BaPdGa [P63/mmc], neutral oxygen interstitial (O_i), 24-atom simulation cell by GGA-PBEsol => DOS within ~0.4 eV of EF 0.666 states/eV per atom
RuCoNi [C2/m] by GGA-PBEsol => net magnetization 0.4 μB/atom
MgTaN2 [I41/amd] by HSEsol+SOC => theoretical Eg 0.0 eV
In6NPAs4 [Pm], neutral arsenic self-interstitial (As_i), relative to the pure elements, supercell of 24 atoms by r2SCAN meta-GGA => formation energy E_f 1.2 eV
SrCaAuN [Cmcm], (110) surface, 10.8 Å film by r2SCAN meta-GGA => valence band maximum below the vacuum level 2.5 eV
NbVN2 [P-6m2], boron replacing nitrogen (B_N) (next to 6 V), 1/24 substitution by r2SCAN meta-GGA => a-axis length 2.892 angstrom, c-axis lattice parameter 16.02 angstrom, average distance from the dopant site to its 6 nearest neighbors 2.108 angstrom, atomic volume change ΔΩ/Ω0 0.511 %
MnNi2Al4 [R-3m], silver replacing nickel (AgNi), 1/8 substitution by r2SCAN meta-GGA => DOS within ~0.4 eV of EF 0.383 states/eV per atom, degree of spin polarisation around EF -22.12 %, M_tot per cell 8.686 μB, max. atomic spin moment ms 3.113 μB
ordered GaP0.4As0.4Sb0.2 [C2] by TM (remark: doubtful: it includes the strain energy of another functional's geometry) => formation energy per atom -0.3 eV atom⁻¹
BaCa3Sb2O [I4mm] by GGA-PBEsol => cell volume per atom 28 Å3/atom
Hf2Ta3Nb2C7 [I4mm], nitrogen replacing carbon (NC) (site 6 of 7), doped with 14.3% nitrogen by HSEsol => DOS within ~0.4 eV of EF 0.237 states/eV per atom
TiPtSi [P63mc], neutral antisite titanium on the silicon sublattice (TiSi), 36-atom simulation cell by GGA-PBEsol => DOS within ~0.4 eV of EF 0.555 states/eV per atom
HfTiZnGa [I-4m2] by MS1 => DOS within ~0.4 eV of EF 0.724 states/eV per atom